Computed values

crystal & symmetry & system & method & remark & thermodynamic transition level +1/0 above the valence band edge for +2% biaxial strain on (001), in the most stable defect orientation [eV] \\
\hline
zinc-blende SiGe & F-43m & Ni on Si's site, an ordered alloy, in its lowest form at each charge & hybrid DFT (HSE06) & the same atoms are lower as another defect; the spin is unsure; a charge isn't stable at this strain; not checked against measurements & -0.173 \\